{"compound": "LiAg2TaSe4", "space_group": "P-42m", "method": "HSE", "volume per atom [Å³/atom]": 30.9}
{"compound": "PbCdSe2", "space_group": "P4/mmm", "method": "MS-B86bl", "volume per atom [Å³/atom]": 26.5}